DFT results

formula  case  theory  remark  result
the reaction CHCCHCCCHCO* → CHCCHCCCH* + CO* on Ru(10-11)  -  harmonic transition-state theory on optB88-vdW//rev-vdW-DF2  the same calculation in rev-vdW-DF2 missed its lab check on barriers  base-10 logarithm of the forward reaction rate constant in s⁻¹ at 200 °C 3.4; base-10 logarithm of the forward reaction rate constant in s⁻¹ at 300 °C 5.2; base-10 logarithm of the forward reaction rate constant in s⁻¹ at 400 °C 6.4; common logarithm of the rate constant of the back reaction in s⁻¹ per site, at 300 °C and unit coverages 0.4
monoclinic HfO2(-111) fluorinated to 18.3 F atoms/nm²  surface Hf atom (bonded to 3 O and 4 F, and to O of the adsorbate; 2.2 Å below the adsorbate-free surface's top heavy atom) beside intact adsorbed RuO4, surface concentration Γ = 0.76 nm⁻²  r2SCAN on r2SCAN+rVV10 geometries  the surface is metastable, as it has a lower form; a bond of the surface opens  Hf Bader charge (ground state) 2.73 e; final-state Bader charge of Hf, including the core-hole charge 2.91 e
non-crystalline InGaZnO4  Ga atom (neighbours O at 1.84, 1.90, 1.96, 2.00 and 2.07 Å; nearest metal Zn at 2.94 Å; 2.48 Å from the defect) at interstitial H (charge +1; as a hydroxyl; nearest metals Ga at 2.5 Å, Zn at 2.6 Å, Zn at 2.7 Å, In at 2.7 Å and Zn at 3.1 Å)  r2SCAN ΔSCF  not checked against measurements; a learned potential made the glass; without the cell's charged background, about 0.2 eV higher per unit of positive charge  Ga 2p XPS binding energy shift vs. the mean over Ga atoms in the defect-free film 0.17 eV
Sc surface vacancy on CrB-structured ScSi(001) with mixed Sc–Si termination  non-reconstructed surface  RPBE + transition-state theory with r2SCAN vibrations  the same calculation in r2SCAN missed its lab check on pure metals' adatoms; a lower path may exist  log10[D_d (cm²/s)] along [100] at T = 300 °C -14.9; log10 of the surface-layer thickness–diffusivity product for mass transport (δD, cm^3 s^-1), 100 °C, along [100], at exact stoichiometry -43.0; log10 of the surface-layer thickness–diffusivity product for mass transport (δD, cm^3 s^-1), 300 °C, along [100], at exact stoichiometry -31.3; log10 of the surface-layer thickness–diffusivity product for mass transport (δD, cm^3 s^-1), 400 °C, along [100], at exact stoichiometry -28.1